1. tetragonal RhPt₁₂Zn₃ in P4/mmm: r²SCAN C11 320 GPa, C12 206 GPa, C13 204 GPa, C33 322 GPa, C44 102 GPa, C66 104 GPa
2. Na2SbAsTe4 in P2/m: HSE06 theoretical energy gap 0.86 eV
3. hexagonal MgPd₃Au₂ in P6̄2m: r²SCAN ρλ along the worst axis 15.5 ×10⁻¹⁶ Ω m²
4. Ni2VS3 in P21/m: r2SCAN+rVV10 total magnetic moment per atom 0.03 μB/atom